Simulation summary

exchange reaction WOCl$_{4}$(g) + Al(C$_{2}$H$_{5}$)$_{3}$(g) → WO(C$_{2}$H$_{5}$)Cl$_{3}$(g) + Al(C$_{2}$H$_{5}$)$_{2}$Cl(g)
functional: transition-state theory with Eckart tunneling on ωB97M-V//ωB97X-D3(BJ)
remark: not checked against measurements; overstated, as the saddle lies below the reactants
log10 of the reaction probability per collision (100 °C, high-pressure limit): -3.6
log10 of the reaction probability per collision (200 °C, high-pressure limit): -4.2
log10 of the reaction probability per collision (300 °C, high-pressure limit): -4.6
log10 of the reaction probability per collision (400 °C, high-pressure limit): -4.9

exchange reaction SiH$_{2}$Cl$_{2}$(g) + SiH$_{3}$N(CH$_{3}$)$_{2}$(g) → SiHCl$_{2}$N(CH$_{3}$)$_{2}$(g) + SiH$_{4}$(g)
functional: transition-state theory with Eckart tunneling on ωB97M-V//ωB97X-D3(BJ)
remark: not checked against measurements; part of the path wasn't followed, so the barrier may be higher
log10 of the reaction probability per collision (100 °C, high-pressure limit): -16.7
log10 of the reaction probability per collision (200 °C, high-pressure limit): -14.6
log10 of the reaction probability per collision (300 °C, high-pressure limit): -13.1
log10 of the reaction probability per collision (400 °C, high-pressure limit): -12.1

gas-phase reaction HfI4 + cyclo[NHSiH2NHSiH2] → Hf(cyclo[NSiH2NHSiH2])I3 + HI, second reactant: a molecular model of a silazane ring of two Si; surface modeled: silicon nitride
functional: transition-state theory with Eckart tunneling on ωB97M-V//ωB97X-D3(BJ)
remark: not checked against measurements; a structure keeps a stray imaginary mode
log10 of the reaction probability per collision (100 °C, high-pressure limit): -10.6
log10 of the reaction probability per collision (200 °C, high-pressure limit): -9.5
log10 of the reaction probability per collision (300 °C, high-pressure limit): -8.8
log10 of the reaction probability per collision (400 °C, high-pressure limit): -8.2

gas-phase reaction InCl$_{3}$ + HCOOH → In(HCOO)Cl$_{2}$ + HCl
functional: transition-state theory with Eckart tunneling on ωB97M-V//ωB97X-D3(BJ)
remark: this method missed its lab check on rates; overstated, as the saddle lies below the reactants
log10 of the reaction probability per collision (100 °C, high-pressure limit): -3.9
log10 of the reaction probability per collision (200 °C, high-pressure limit): -4.1
log10 of the reaction probability per collision (300 °C, high-pressure limit): -4.2
log10 of the reaction probability per collision (400 °C, high-pressure limit): -4.2